GGA-PBEsol run on tetragonal NiPdSi (#129) finished: V/N = 12.4 Å³ per atom